First-principles data

- AlSc (space group #221), palladium diffusion via vacancies, Al-substitutional, in a pair with V_Al, rich limits at Δμ_i = 0 or zero vacancy formation energy, whichever is reached first, without other compounds: optB86b-vdW on r2SCAN geometries (remark: the same calculation in r2SCAN missed its lab check; the whole cell distorts, so it may depend on the cell's size; an upper bound; diffusion in real samples may be far faster) Q with thermal equilibrium vacancies (Sc-rich limit) 2.83 eV, Q with thermal equilibrium vacancies (Al-rich limit) 3.78 eV
- osmium (Os) (space group #194), silver diffusion via vacancies, substitutional on the Os site, paired with V_Os: DFT-r2SCAN (remark: this method missed its lab check on differences between solutes) activation energy of diffusion with equilibrium vacancies 5.88 eV, Q at fixed vacancy concentration 2.61 eV
- tantalum(IV) carbide (TaC) (space group #225), antimony diffusion via vacancies, Ta-substitutional, in a pair with V_Ta, rich limits at Δμ_i = 0 or zero vacancy formation energy, whichever is reached first, without other compounds: optB86b-vdW on r2SCAN geometries (remark: the same calculation in r2SCAN missed its lab check; diffusion in real samples may be far faster) Q with thermal equilibrium vacancies (Ta-rich limit) 8.19 eV, Q with thermal equilibrium vacancies (C-rich limit) 7.59 eV
- TiRu (space group #221), manganese diffusion via vacancies, Ti-substitutional, in a pair with V_Ti, rich limits at Δμ_i = 0 or zero vacancy formation energy, whichever is reached first, without other compounds: PBEsol on r2SCAN geometries (remark: the same calculation in r2SCAN missed its lab check; may not be converged with the cell's size; an upper bound; a lower path may be missing; diffusion in real samples may be far faster) Q with thermal equilibrium vacancies (Ru-rich limit) 5.00 eV, Q with thermal equilibrium vacancies (Ti-rich limit) 6.51 eV
- divanadium nitride (V₂N) (space group #162), rhodium diffusion via vacancies, at a V lattice site with a paired V vacancy, rich limits bounded by the pure elements or by spontaneously forming vacancies, no competing compounds included: PBEsol on r2SCAN geometries (remark: the same calculation in r2SCAN missed its lab check; diffusion in real samples may be far faster) Q with thermal equilibrium vacancies (V-rich limit) 5.37 eV, Q with thermal equilibrium vacancies (N-rich limit) 3.69 eV
- Cu (space group Fm-3m), Sb migration by the vacancy mechanism, on Cu's site, paired with a vacancy of Cu: optB86b-vdW on r2SCAN geometries (remark: the same calculation in r2SCAN missed its lab check on differences between solutes) activation energy of diffusion with equilibrium vacancies 1.55 eV, Q at fixed vacancy concentration 0.41 eV
- rhenium (Re) (space group #194), bismuth diffusion via vacancies, substitutional on the Re site, paired with V_Re: PBEsol on r2SCAN geometries (remark: the same calculation in r2SCAN missed its lab check on differences between solutes) activation energy of diffusion with equilibrium vacancies 4.75 eV, Q at fixed vacancy concentration 1.26 eV
- AuAl2 (space group Fm-3m), Ga migration by the vacancy mechanism, on Al's site, paired with a vacancy of Al, rich limits set by the pure elements or spontaneous vacancies, ignoring other compounds: optB86b-vdW on r2SCAN geometries (remark: the same calculation in r2SCAN missed its lab check; diffusion in real samples may be far faster) Q with thermal equilibrium vacancies (Au-rich limit) 1.91 eV, Q with thermal equilibrium vacancies (Al-rich limit) 2.57 eV